When MoReSe4 [P-6m2] is calculated with DFT (PBEsol), the mean density of states in a window of roughly ±0.2 eV centred on EF is 0.592 states/eV per atom. We ran GFN1-xTB (tight binding) on SnSi3C2Ge2 [Cmm2] and found that its mean density of states in a window of roughly ±0.2 eV centred on EF is 0.265 states/eV per atom. When Na2H [P-3m1] is calculated with DFT (PBE), the mean density of states in a window of roughly ±0.2 eV centred on EF is 0.171 states/eV per atom and the average electron speed at the Fermi level is 7.716 10⁵ m/s. When delta′-niobium(III) nitride is calculated with optB88-vdW, the mean density of states in a window of roughly ±0.2 eV centred on EF is 0.198 states/eV per atom and the average electron speed at the Fermi level is 4.633 10⁵ m/s. When SnSeTe [R3m] (constrained to the MoSeTe lattice) is calculated with DFT-LDA, the mean density of states in a window of roughly ±0.2 eV centred on EF is 0.570 states/eV per atom and the average electron speed at the Fermi level is 8.463 10⁵ m/s. When VH2 (vanadium dihydride) [Fm-3m] (constrained to the TiH2 lattice) is calculated with DFT (PBE), the mean density of states in a window of roughly ±0.2 eV centred on EF is 0.598 states/eV per atom, the average electron speed at the Fermi level is 2.866 10⁵ m/s and the maximum atom-resolved spin moment is 0.001 μ_B. We ran r2SCAN meta-GGA on Sc2PCl [Fmmm] (at 3 GPa) and found that its mean density of states in a window of roughly ±0.2 eV centred on EF is 0.635 states/eV per atom. We ran DFT (PBE) on PdHgPb4 [I422] and found that its mean density of states in a window of roughly ±0.2 eV centred on EF is 0.415 states/eV per atom. We ran PBE+U on LaLuNi2O6 [Imm2] (non-spin-polarized) and found that its mean density of states in a window of roughly ±0.2 eV centred on EF is 0.314 states/eV per atom. We ran DFT (PBE) on CoAs2 (cobalt diarsenide) [Pnnm] and found that its mean density of states in a window of roughly ±0.2 eV centred on EF is 0.333 states/eV per atom. We ran DFT (PBEsol) on RuNiAl2 [P4/mmm] (-3% biaxial strain in the (001) plane) and found that its mean density of states in a window of roughly ±0.2 eV centred on EF is 0.353 states/eV per atom, its average electron speed at the Fermi level is 5.425 10⁵ m/s, its strain energy per atom is 25.28 meV/atom and its mean in-plane stress σ∥ (positive = tensile) is -10.97 GPa. When Co2Pd2SiGe [P3m1] (under uniaxial strain of -2.25% in the [0001] direction) is calculated with PBE+rVV10L, the mean density of states in a window of roughly ±0.2 eV centred on EF is 0.669 states/eV per atom. When HfN [P63/mmc] (-0.8% uniaxial strain along [0001]) is calculated with DFT (PBEsol), the mean density of states in a window of roughly ±0.2 eV centred on EF is 0.256 states/eV per atom. When rock salt tantalum(IV) carbide [Fm-3m] is calculated with RPBE, the mean density of states in a window of roughly ±0.2 eV centred on EF is 0.326 states/eV per atom and the average electron speed at the Fermi level is 9.367 10⁵ m/s. When AuCu2In [F-43m] is calculated with rVV10, the mean density of states in a window of roughly ±0.2 eV centred on EF is 0.280 states/eV per atom and the average electron speed at the Fermi level is 12.51 10⁵ m/s. We ran DFT (PBEsol) on TaWN2 [P-6m2] (-0.75% (10-10) biaxial strain) and found that its mean density of states in a window of roughly ±0.2 eV centred on EF is 0.400 states/eV per atom, its average electron speed at the Fermi level is 5.780 10⁵ m/s, its strain energy per atom is 3.109 meV/atom and its mean in-plane stress σ∥ (positive = tensile) is -6.204 GPa. We ran DFT-LDA on PdAg2Sn [Fm-3m] (constrained to the PdNi2Sn lattice) and found that its mean density of states in a window of roughly ±0.2 eV centred on EF is 0.264 states/eV per atom and its average electron speed at the Fermi level is 12.12 10⁵ m/s. We ran DFT-LDA on Zr2V3C2N3 [I4mm] and found that its mean density of states in a window of roughly ±0.2 eV centred on EF is 0.697 states/eV per atom. When Si5C3Ge2 [R3m] (shear strain of +1.12% between the [0001] and [1-100] directions) is calculated with GFN1-xTB (tight binding), the mean density of states in a window of roughly ±0.2 eV centred on EF is 0.189 states/eV per atom. We ran DFT (PBE) on ZrWC2 [Pmm2] (-3% strain along the [001] axis, no transverse cell relaxation) and found that its mean density of states in a window of roughly ±0.2 eV centred on EF is 0.730 states/eV per atom, its average electron speed at the Fermi level is 3.033 10⁵ m/s, its strain energy per atom is 15.58 meV/atom and its uniaxial stress σ (positive in tension) is -14.22 GPa. When CsCl-type titanium monoaluminide is calculated with DFT (PBEsol), the mean density of states in a window of roughly ±0.2 eV centred on EF is 1.206 states/eV per atom and the average electron speed at the Fermi level is 2.696 10⁵ m/s. When CaAgGaSb2 [P3m1] is calculated with DFT (PBE), the mean density of states in a window of roughly ±0.2 eV centred on EF is 0.279 states/eV per atom. We ran r2SCAN meta-GGA on TeSe3 [P4/mmm] (remark: doubtful) and found that its mean density of states in a window of roughly ±0.2 eV centred on EF is 0.504 states/eV per atom. When TiMo3N2 [Imm2] is calculated with BLYP, the mean density of states in a window of roughly ±0.2 eV centred on EF is 0.386 states/eV per atom. We ran DFT (PBEsol) on NaMoO2 [R-3m] (-1.2% (0001) biaxial strain) and found that its mean density of states in a window of roughly ±0.2 eV centred on EF is 0.246 states/eV per atom, its average electron speed at the Fermi level is 6.496 10⁵ m/s, its strain energy per atom is 3.925 meV/atom and its mean in-plane stress σ∥ (positive = tensile) is -4.949 GPa. When Cu4SbAs [P4mm] (+1.5% biaxial strain in the (001) plane) is calculated with DFT-LDA, the mean density of states in a window of roughly ±0.2 eV centred on EF is 0.341 states/eV per atom. When a 2D form of NbWS4 is calculated with r2SCAN meta-GGA, the mean density of states in a window of roughly ±0.2 eV centred on EF is 0.408 states/eV per atom. When TaSiCSn [Pmm2] (under uniaxial strain of -1% in the [001] direction) is calculated with DFT (PBEsol), the mean density of states in a window of roughly ±0.2 eV centred on EF is 0.643 states/eV per atom. We ran PBE+rVV10L on CuPtS2 [P-3m1] and found that its mean density of states in a window of roughly ±0.2 eV centred on EF is 0.495 states/eV per atom and its average electron speed at the Fermi level is 5.228 10⁵ m/s. When LaIrSi3 [I4mm] (-3% (001) biaxial strain) is calculated with DFT (PBEsol), the mean density of states in a window of roughly ±0.2 eV centred on EF is 0.303 states/eV per atom, the strain energy per atom is 24.39 meV/atom and the mean in-plane stress σ∥ (positive = tensile) is -7.692 GPa. When TiN (titanium(III) nitride) (+0.8% (111) biaxial strain) is calculated with SCAN, the mean density of states in a window of roughly ±0.2 eV centred on EF is 0.402 states/eV per atom and the average electron speed at the Fermi level is 7.354 10⁵ m/s. When CuCo2BiO4 [C2/m] (at 5 GPa) is calculated with DFT (PBEsol) (remark: doubtful), the mean density of states in a window of roughly ±0.2 eV centred on EF is 0.340 states/eV per atom.